crystal & symmetry & functional & mean interatomic distance between chlorine and its 4 nearest neighbouring atoms [Å] \\
\hline
Ba4AsBr2Cl3 & Imm2 & HSE06 & 3.253 \\
HgNa$_{2}$BrCl$_{3}$ & Amm2 & r²SCAN & 2.777 \\